{"formula": "(101) face of alpha-cristobalite SiO2 carrying 4.9 hydroxyls per square nanometre as single silanols", "case": "O atom (in Cl3H2HfO3Zr; bonded to H, Zr and Hf) of the adsorbed product of the step Zr-O-H* + HfCl4 → Zr-O-HfCl3* + HCl (earlier: ZrCl4 binds at O-H and loses Cl as HCl, then H2O replaces the grafted group's Cl with OH, releasing HCl (three times)), coverage 0.61 × 10¹⁴ cm⁻²", "xc": "HSE06 ΔSCF on r²SCAN+rVV10 geometries", "remark": "its lab check passed, but had no case like this; the product may have lower forms", "BE(O 1s) relative to E_vac of the surface prior to adsorption (single-line experimental calibration) [eV]": 538.50, "O 1s core-level shift with respect to the substrate line [eV]": 0.55}